reaction Rh(EtCp)(cod)* → Rh(cyclo[C(CHCH3)CHCHCHCH])(cod)* + H* on Rh(111) precovered with 5.7 NH per nm², 1.57 nm² cell, cod: 1,5-cyclooctadiene by harmonic transition-state theory on r2SCAN+rVV10//rev-vdW-DF2 (remark: the same calculation in rev-vdW-DF2 missed its lab check on clean surfaces' barriers; the slab's lower magnetic state isn't used; may be too fast, as any rise to the separated fragments isn't counted) -> log10 of the forward rate constant in s⁻¹ at 200 °C 4.7, log10 of the forward rate constant in s⁻¹ at 300 °C 6.2, log10 of the forward rate constant in s⁻¹ at 400 °C 7.2
the reaction MoO2Br2* → MoO2Br* + Br* on Mo(321) precovered with 10.8 H per nm², 1.11 nm² cell by harmonic transition-state theory on RPBE//rev-vdW-DF2 (remark: it may split as it lands; a ligand has nearly left the adsorbed molecule; the layer rearranges into a higher form than its reference, and a lower one may exist; may be too fast, as any rise to the separated fragments isn't counted) -> log10 of the forward rate constant in s⁻¹ at 200 °C 10.3, log10 of the forward rate constant in s⁻¹ at 300 °C 10.6, log10 of the forward rate constant in s⁻¹ at 400 °C 10.9
(CH3)2NNH2* → CH3N(CH2)NH2* + H* on Ru(0001) with 0.6 p-cymene molecules per nm² preadsorbed, 1.59 nm² cell, cymene: p-cymene by harmonic transition-state theory on r2SCAN+rVV10//rev-vdW-DF2 (remark: the same calculation in rev-vdW-DF2 missed its lab check on clean surfaces' barriers; may be too fast, as any rise to the separated fragments isn't counted) -> log10 of the forward rate constant in s⁻¹ at 200 °C 7.4, log10 of the forward rate constant in s⁻¹ at 300 °C 8.4, log10 of the forward rate constant in s⁻¹ at 400 °C 9.0
reaction IrCp(CO)2* + H* → Ir(CO)2* + CpH* on Ir(100) by harmonic transition-state theory on rev-vdW-DF2 (remark: this method missed its lab check on barriers; an adsorbate's ring lies on the surface, and has nearly left its metal; the path may rise further; only an estimate, as no saddle converged) -> common logarithm of the rate constant of the forward reaction in s⁻¹ per site, at 200 °C and unit coverages 0.4, common logarithm of the rate constant of the forward reaction in s⁻¹ per site, at 300 °C and unit coverages 2.6, common logarithm of the rate constant of the forward reaction in s⁻¹ per site, at 400 °C and unit coverages 4.1
the reaction MoF6* + Si* → MoF5* + SiF* on Mo/Si-terminated tetragonal MoSi2(110) by harmonic transition-state theory on RPBE//rev-vdW-DF2 (remark: a lower path, on which other bonds change too, may exist; the barrier may be too low, as DFT didn't follow the whole path) -> common logarithm of the rate constant of the forward reaction in s⁻¹ per site, at 200 °C and unit coverages 5.2, common logarithm of the rate constant of the forward reaction in s⁻¹ per site, at 300 °C and unit coverages 6.6, common logarithm of the rate constant of the forward reaction in s⁻¹ per site, at 400 °C and unit coverages 7.6, log₁₀(k_−1/s⁻¹), reverse step, per site with θ = 1 for each reacting adsorbate, T = 300 °C -6.3
elementary step CHNH* → CNH* + H* on the Al/Cu-terminated θ-CuAl$_2$(101) surface by harmonic transition-state theory on RPBE//rev-vdW-DF2 -> log10 of the forward rate constant in s⁻¹ at 200 °C -3.6, log10 of the forward rate constant in s⁻¹ at 300 °C -0.7, log10 of the forward rate constant in s⁻¹ at 400 °C 1.4, log₁₀(k_−1/s⁻¹), reverse step, per site with θ = 1 for each reacting adsorbate, T = 300 °C 4.4
reaction Ru(C6H6)(chd)* → Ru(cyclo[CCHCHCHCHCH])(chd)* + H* on Al-terminated RuAl(100) precovered with 6.2 CH3 per nm², 1.61 nm² cell, chd: 1,3-cyclohexadiene by harmonic transition-state theory on optB88-vdW//rev-vdW-DF2 (remark: the same calculation in rev-vdW-DF2 missed its lab check on clean surfaces' barriers; the barrier may be too high, as the path starts above the reactants' lowest state; may be too fast, as any rise to the separated fragments isn't counted) -> log10 of the forward rate constant in s⁻¹ at 200 °C -10.2, log10 of the forward rate constant in s⁻¹ at 300 °C -6.3, log10 of the forward rate constant in s⁻¹ at 400 °C -3.5, log10 γ (reaction probability per gas-phase collision with the surface, no blocking by the layer, 300 °C) -15.7
reaction Al(N(CH3)2)2(dmap)* → Al(N(CH3)2)2* + dmap* on Al-terminated NiAl(100), dmap: 1-dimethylamino-2-propoxide by harmonic transition-state theory on RPBE//rev-vdW-DF2 -> log10 of the forward rate constant in s⁻¹ at 200 °C 10.0, log10 of the forward rate constant in s⁻¹ at 300 °C 10.5, log10 of the forward rate constant in s⁻¹ at 400 °C 10.9, log₁₀(k_−1/s⁻¹), reverse step, per site with θ = 1 for each reacting adsorbate, T = 300 °C 7.4, log10 of the fraction of gas-phase collisions with the surface that lead to reaction at 300 °C -0.4
the reaction Al(CH2CHCH2)I* → Al(CH2CHCH2)* + I* on Al-terminated Ni2Al3(10-11) by harmonic transition-state theory on optB88-vdW//rev-vdW-DF2 (remark: the same calculation in rev-vdW-DF2 missed its lab check on barriers) -> log10 of the forward rate constant in s⁻¹ at 200 °C 10.6, log10 of the forward rate constant in s⁻¹ at 300 °C 10.9, log10 of the forward rate constant in s⁻¹ at 400 °C 11.1, log₁₀(k_−1/s⁻¹), reverse step, per site with θ = 1 for each reacting adsorbate, T = 300 °C 10.2
the reaction HBr* → Br* + H* on Al-terminated D023-ZrAl3(110) by harmonic transition-state theory on rev-vdW-DF2 (remark: this method missed its lab check on barriers) -> log10 of the forward rate constant in s⁻¹ at 200 °C 12.3, log10 of the forward rate constant in s⁻¹ at 300 °C 12.3, log10 of the forward rate constant in s⁻¹ at 400 °C 12.3, log₁₀(k_−1/s⁻¹), reverse step, per site with θ = 1 for each reacting adsorbate, T = 300 °C -3.4, log10 of the fraction of gas-phase collisions with the surface that lead to reaction at 300 °C -0.1